D1a WNi₄, (110) in-plane biaxial strain of +3% by TPSS -> electronic density of states near the Fermi level (within about 0.2 eV) 0.972 states/eV per atom
BaAu₃Cu₂ (P6/mmm), lattice fixed to that of BaPt₃Cu₂ by PBEsol+SOC -> electronic density of states near the Fermi level (within about 0.2 eV) 0.392 states/eV per atom
SnSbSe2 (P21/m) by r²SCAN -> electronic density of states near the Fermi level (within about 0.2 eV) 0.184 states/eV per atom
CrCo₂PtN (P4/mmm) by PBEsol -> electronic density of states near the Fermi level (within about 0.2 eV) 1.312 states/eV per atom, spin polarization P close to the Fermi level 9.40 %, largest local magnetic moment (spin contribution) 1.431 Bohr magnetons, magnetocrystalline anisotropy energy (positive for an easy axis) 1.300 meV per atom, MCA energy density (+ easy axis, − easy plane) 19.48 MJ/m³
Hf₂MnCo₃ (R-3m), (0001) in-plane biaxial strain of -0.5% by r²SCAN -> electronic density of states near the Fermi level (within about 0.2 eV) 0.626 states/eV per atom, spin polarization P close to the Fermi level -24.33 %, largest local magnetic moment (spin contribution) 2.835 Bohr magnetons
CuIn₃Sb₃ (Fmm2) by vdW-DF-cx -> electronic density of states near the Fermi level (within about 0.2 eV) 0.495 states/eV per atom
Pt₂Pd₅ (C2/m), (001) in-plane biaxial strain of +2% by PBEsol -> electronic density of states near the Fermi level (within about 0.2 eV) 1.952 states/eV per atom, total energy per atom referenced to zero strain 8.124 meV per atom, mean in-plane stress (negative in compression) 4.251 GPa
MgSc₃O (Cmmm) by optB88-vdW -> electronic density of states near the Fermi level (within about 0.2 eV) 0.632 states/eV per atom
rock-salt yttrium monocarbide by PBEsol -> electronic density of states near the Fermi level (within about 0.2 eV) 0.799 states/eV per atom, average Fermi velocity 5.511 10⁵ m/s, energy difference ΔE with respect to the Cmcm phase 70.92 meV per atom
TiIr (P4/mmm) by LDA -> electronic density of states near the Fermi level (within about 0.2 eV) 1.018 states/eV per atom, average Fermi velocity 4.197 10⁵ m/s
Co₃NiGe₄ (Pm), lattice fixed to that of Ir₃NiGe₄ by r²SCAN -> electronic density of states near the Fermi level (within about 0.2 eV) 0.595 states/eV per atom
MnPt₇Si₂ (I4/mmm), under uniaxial strain of -3% in the [001] direction by PBEsol -> electronic density of states near the Fermi level (within about 0.2 eV) 0.427 states/eV per atom, spin polarization P close to the Fermi level 9.44 %, largest local magnetic moment (spin contribution) 3.742 Bohr magnetons, total energy per atom referenced to zero strain 8.709 meV per atom, longitudinal stress in uniaxial tension (+) or compression (−) -6.149 GPa